| Formula | Case | Method | Remark | ¹⁷O NMR quadrupolar coupling parameter C_Q [MHz] | Electric-field-gradient (EFG) asymmetry η |
|---|---|---|---|---|---|
| amorphous In-Ga oxide (In:Ga = 1:5) | O atom (bonded to 1 In and 2 Ga at 1.86 to 2.07 Å), defect-free, quenched sample 8 | r2SCAN meta-GGA | such values missed their lab check; a learned potential made the glass | 5.03 | 0.37 |